DFT results

| Formula | Space group | Case | Functional | Remark | Result |
|---|---|---|---|---|---|
| cubic potassium tantalum oxide | Pm3̄m, no. 221 | cubic perovskite structure, relaxed shear deformation along [110] on (001) | r2SCAN meta-GGA | past the first instability in r2SCAN | energy increase ΔE relative to the unsheared crystal at 49% shear strain 994.1 meV atom⁻¹ |
| monoclinic zirconium oxide | - | Cl_O-Al_Zr pair, minimum-energy configuration at every charge state | HSE06 hybrid DFT | the supercell may bias an open shell's anisotropy; unreliable, as a carrier is only weakly bound; not checked against measurements | lowest diagonal component of the elastic dipole tensor in its principal axes, for charge state -1 and a Fermi level at the valence band edge (positive if it swells the crystal) -2.3 eV; intermediate principal value of the force dipole tensor (elastic dipole, positive for dilation of the crystal) in the -1 charge state, E_F at the valence band top 8.2 eV; largest eigenvalue of the defect force-dipole tensor at charge -1, with the Fermi level at the valence band edge (positive when the defect expands the lattice) 13.8 eV |
| MgO | Fm-3m | N on O's site, net spin 2 μB at charge +1 and 1 μB at charge 0 | DD-r2SCAN | - | donor level (+/0) above E_v 2.15 eV; donor level (+/0) below E_c 6.48 eV |
| In-Ga-Zn oxide (amorphous, 1:2:1 metal atomic ratio) | - | H atom (of a hydroxyl; nearest O at 0.976 and 2.12 Å; its O has Ga at 1.89 Å (which has 5 O), Zn at 2.00 Å (4 O)) at interstitial H (charge +1; as a hydroxyl; nearest metals Ga at 2.4 Å, Zn at 2.6 Å, Ga at 2.7 Å, Ga at 3.3 Å and In at 3.4 Å) | HSE06 on r2SCAN geometries | such values missed their lab check, which had only other elements; a learned potential made the glass | ²H quadrupolar coupling constant (C_Q) 0.264 MHz; EFG asymmetry parameter η 0.04 |
| zircon (ZrSiO₄) | - | V_O-La_Zr pair, charge +2, spin 1/2, about C1 symmetry, nucleus: Zr with 8 O at 2.05 to 2.31 Å, 2.12 Å from the atom with the most spin | DD-PBE0 on HSE06 geometries | the defect's images may have set the spin's place | quadrupole interaction constant eQV_zz/h for zirconium-91 -21.9 MHz; net unpaired spin inside the atomic Voronoi polyhedron -0.014 electrons |
| wurtzite zinc(II) oxide | - | V_Zn-S_O pair, minimum-energy configuration at every charge state | r2SCAN meta-GGA | not checked against measurements | transition level (0/2-) above E_v 0.71 eV; ∂(ε(0/-2) − E_VBM)/∂P 9 meV/GPa; pressure dependence of the (0/-2) level depth below E_C, d(E_C − E_T)/dP 2 meV/GPa |
| interfacial diffusion of Pt at the Cu(111)/TaN(0001) coincidence interface with N-terminated WC-type TaN | - | coincidence-site match of 4:3 surface cells, θ = 30°, TaN strain -0.6%, -0.6% | RPBE | the same calculation in r2SCAN missed its lab check; an idealized interface | E_seg relative to the most stable bulk Cu site (negative = bound) -0.03 eV |
| HCOOH adsorbate on an unpassivated Si₀.₅Ge₀.₅(100) substrate, p(2×2) buckled-dimer reconstruction | - | undissociated, 0.82 molecules/nm² | r2SCAN+rVV10 | one random arrangement of the alloy | net QTAIM charge of the adsorbate -0.20 e; E_vac(after adsorption) − E_vac(before adsorption) -0.69 eV |